{"formula": "reaction Ru(C6H6)(tmm)* → Ru(tmm)* + C6H6* on Ru(0001) precovered with 7.5 CO per nm²", "case": "1.59 nm² cell, tmm: trimethylenemethane", "xc": "rev-vdW-DF2", "remark": "DFT didn't follow the whole path", "breaking Ru-C bond distance at the TS [Å]": 2.20, "rigid-slab imaginary frequency at the first-order saddle point, given as a positive number [1/cm]": 46, "net atomic Bader charges summed over the adsorbate in the transition state [e]": 0.25, "zero-point energy contribution to the forward activation barrier [eV]": -0.03}